Calculated properties

Calculations on Cl substituting for Si at the coincidence interface of C54 TiSi₂(001) with N-terminated wurtzite AlN(0001̄) (0.79 nm² per solute atom, 4:9 coincidence of surface unit cells, 0.1° in-plane rotation, strain in AlN of 2.5% and 1.9%, a-axis shortest and c-axis longest) with RPBE (remark: not checked against measurements; an idealized interface, with no sites tried inside the AlN) yield a solute segregation energy to the energetically preferred site from a substitutional site in bulk TiSi₂ (negative if bound) of -1.61 eV.
Calculations on Mn substituting for Ti at the coincidence interface of C54 TiSi2(001) with two sheets of graphene (one solute atom per 0.59 nm², matched at 1:4 surface cells, rotated by 0.1°, graphene strained by -2.8% and -3.4%, with a the shortest axis and c the longest) with rev-vdW-DF2 (remark: not checked against measurements; an idealized interface, with no sites tried inside the graphene) yield a solute segregation energy to the energetically preferred site from a substitutional site in bulk TiSi₂ (negative if bound) of -0.40 eV.
Calculations on the C54 TiSi₂(001)/TiN(111) (N-terminated) coincidence interface with Cl at a substitutional Si site (in place of Si, 2.8 Å from the interface plane, 1.38 nm² per solute atom, 7:19 surface-cell supercell match, 4.2° in-plane twist, strain of -3.1% and -3.6% applied to TiN, a < b < c) with r²SCAN (remark: not checked against measurements; an idealized interface, with no sites tried inside the TiN; may depend strongly on the coverage) yield an energy of the segregated solute minus that of the solute on a substitutional site in bulk TiSi₂ of -1.17 eV.
With r²SCAN, we obtain for Mo_Si at the coherent C54-TiSi₂(001)/O-terminated SiO₂(0001) (α-quartz) interface (substituting on the most open Si site, one solute atom per 0.59 nm², matched at 1:1 surface cells, rotated by 0.1°, SiO2 strained by -2.9% and -3.4%, with a the shortest axis and c the longest) (remark: not checked against measurements; an idealized interface, with no sites tried inside the SiO2; may not be fully relaxed) an energy of the segregated solute minus that of the solute on a substitutional site in bulk TiSi₂ of -0.67 eV.
Calculations on Co substituting for Si at the coincidence interface of C54 TiSi2(001) with Si-terminated 3C-SiC(111) (substituting for Si 1.1 Å from the interface plane, one solute atom per 0.59 nm², matched at 3:7 surface cells, rotated by 10.7°, SiC strained by 1.6% and 1%, with a the shortest axis and c the longest) with r²SCAN (remark: not checked against measurements; an idealized interface, with no sites tried inside the SiC) yield an energy of the segregated solute minus that of the solute on a substitutional site in bulk TiSi₂ of -1.68 eV.
With GGA-PBEsol, we obtain for tin substituted for silicon at the (113) twin boundary in C54-structured TiSi₂ (one solute atom per 0.72 nm², Miller indices for the setting with short a, intermediate b and long c) (remark: not checked against measurements) a solute segregation energy to the energetically preferred site from a substitutional site in bulk TiSi₂ (negative if bound) of -1.04 eV.